With r2SCAN+rVV10, we obtain for ordered La3AsTe0.5Se1.5 (space group C2/m, no. 12) an average Bader charge of La of 1.58 e, an average Bader charge of As of -1.82 e, an average Bader charge of Te of -1.39 e and an average Bader charge of Se of -1.48 e.
With r2SCAN, we obtain for HfZr2Pt4Sb4 (space group I-42m, no. 121) an in-plane electron effective mass m*ab of 0.24 m₀ and an electron effective mass along [001] of 0.98 m₀.
Calculations on Ba2CaIn2Bi4 (space group C2/m, no. 12) with r2SCAN+rVV10 yield a single-crystal elastic constant C44 of 20.0 GPa, a single-crystal elastic constant C55 of 20.1 GPa, a single-crystal elastic constant C66 of 20.9 GPa, a single-crystal elastic constant C15 of 3.3 GPa, a single-crystal elastic constant C25 of -4.1 GPa and a single-crystal elastic constant C35 of 0.6 GPa.
With r2SCAN, we obtain for Sc2MnIr3 (space group P63/mmc, no. 194) a Sc 3d electron count per atom (filled states) of 1.8, a centroid of the occupied Sc 3d PDOS (EF = 0) of -2.36 eV, a Mn 3d electron count per atom (filled states) of 5.6, a centroid of the occupied Mn 3d PDOS (EF = 0) of -2.78 eV, an Ir 5d electron count per atom (filled states) of 8.0 and a centroid of the occupied Ir 5d PDOS (EF = 0) of -3.18 eV.
With r2SCAN+rVV10, we obtain for Cs3Ac2NpSe6 (space group C2/m, no. 12) an average Bader charge of Cs of 0.78 e, an average Bader charge of Ac of 2.00 e, an average Bader charge of Np of 1.82 e and an average Bader charge of Se of -1.36 e.
With r2SCAN, we obtain for Ca3PdAg2 (space group P4/mmm, no. 123) an absorption cross section per unit volume of a small sphere in water from 400 to 700 nm of 47 μm²/μm³ and an absorption cross section per unit volume of a small sphere in water from 700 to 1350 nm of 4.6 μm²/μm³.
Calculations on Sr2PdCu3Sb4 (space group P-4m2) with r2SCAN yield an interband imaginary permittivity ε″ at 3 eV of 13 and an interband imaginary permittivity ε″ at 5 eV of 7.4.
Calculations on Rb2LiAlBi2 (space group Ibam) with HSE06+SOC yield a minimum electron effective mass m*e,min over all directions of 0.078 m₀, a conduction-band effective mass along the heaviest axis of 0.11 m₀, an electron density-of-states effective mass of 0.084 m₀, an effective density of states for electrons at T = 300 K of 6.1e+17 cm⁻³, a hole effective mass of 0.34 m₀ and a hole effective mass along the lightest direction of 0.22 m₀.
Calculations on Rb2ZnH4 (space group Pnma) with r2SCAN yield a single-crystal elastic constant C44 of 12.1 GPa, a single-crystal elastic constant C55 of 12.2 GPa and a single-crystal elastic constant C66 of 12.0 GPa.
Calculations on SrIn2GeSi (space group P3m1, no. 156) with r2SCAN yield a strontium 4d density of states at the Fermi energy per eV per strontium atom of 0.036, an indium 5s density of states at the Fermi energy per eV per indium atom of 0.027, an indium 5p density of states at the Fermi energy per eV per indium atom of 0.025, a germanium 4s density of states at the Fermi energy per eV per germanium atom of 0.007, a germanium 4p density of states at the Fermi energy per eV per germanium atom of 0.12 and a silicon 3p density of states at the Fermi energy per eV per silicon atom of 0.10.
With r2SCAN, we obtain for Hf2ZrGa4 (space group I4/mmm, no. 139) a reflectance at 450 nm of 51 %, a reflectance at 550 nm of 47 %, a reflectance at 633 nm of 50 % and a reflectance at 650 nm of 50 %.
Calculations on Cs2MnSe2 (space group Ibam, no. 72) with r2SCAN+rVV10 yield a volumetric mass density of 4.47 g cm⁻³.
With r2SCAN+rVV10, we obtain for La6RhSe5 (space group C2/m, no. 12) a main component Vzz of the EFG tensor at Rh of -5.41 ×10²¹ V/m² and a ηQ(Rh) of 0.15.
Calculations on Ca3Co8B6 (space group Fmmm) with r2SCAN yield a formation energy per atom of -0.26 eV atom⁻¹.
With r2SCAN, we obtain for Ba2OF2 (space group P42/mcm, no. 132) an atomic volume of 24.9 A^3/atom.
With r2SCAN+rVV10, we obtain for Na4PuSb3Te8 (space group R-3m, no. 166) a largest magnetic moment from the spin density integrated over an atomic sphere of 4.96 μ_B.